[r²SCAN+rVV10] KCeGeSe4 (P21): effective mass of electrons = 5.30 m₀
[r²SCAN+rVV10] anti-Ruddlesden-Popper Ca4Sb2O (I4/mmm): K0 = 55 GPa
[r²SCAN] YRhPdGe2 (I-4m2): K0 = 133 GPa
[r²SCAN+rVV10] ordered Ba3Sb0.5P1.5 (P21/m): shear modulus = 12.1 GPa, Young's modulus = 32.1 GPa, Poisson's ratio (μ) = 0.32, volumetric mass density = 4.34 g/cm^3, bulk modulus of elasticity = 29.9 GPa, universal elastic anisotropy (AU) = 0.29